compound, system, theory, remark, "log10 of the reaction probability per collision from the gas (300 °C, if the layer doesn't block it)"
splitting of Mo(C₆H₆)₂* into Mo(C₆H₆)* and C₆H₆* on the (110) face of molybdenum with preadsorbed hydrogen at 11.4 × 10¹⁴ cm⁻², periodic surface cell of 1.75 square nanometres, harmonic transition-state theory on optB88-vdW//rev-vdW-DF2, "the same calculation in rev-vdW-DF2 missed its lab check on clean surfaces' barriers; any barrier to entering the layer is left out; DFT didn't follow the whole path; may be too fast, as any rise to the separated fragments isn't counted", -0.3